r2SCAN predicts that the Brᵢ defect in Ru (space group P6₃/mmc) (under 1 bar each of HBr and H2, if no compound forms) (remark: not checked against measurements; the small cell strains the interstitial, raising its energy) has a base-10 logarithm of the solid solubility of bromine at 100 °C in atoms per matrix atom of -141.5, a base-10 logarithm of the solid solubility of bromine at 400 °C in atoms per matrix atom of -81.0 and a base-10 logarithm of the solid solubility of bromine at 800 °C in atoms per matrix atom of -52.8.